Calculations on IrAgNi2Al4 (space group R-3m) with PET-OMat-S (machine-learned potential) yield a B0 of 154 GPa.
Calculations on Ca3PbH2 (space group Cmcm) with DFT-PBEsol yield a B0 of 37 GPa.
Calculations on TaNi6Cd (space group P4/mmm) with PET-OMat-S (machine-learned potential) yield a B0 of 174 GPa.
With DFT-PBEsol, we obtain for ordered Cd0.25Hg0.25Zn0.5Se (space group Pm) a B0 of 57 GPa.